DFT results

Calculations on GdNaO8S2 in P2_1/m, monoclinic with r²SCAN yield a ratio of bulk modulus to shear modulus of 1.82, a longitudinal sound velocity of 4.37 km s⁻¹, a transverse sound velocity of 2.46 km s⁻¹, a mean sound velocity vm of 2.74 km s⁻¹, a θD of 347 K and a minimum lattice thermal conductivity of 0.94 W/mK.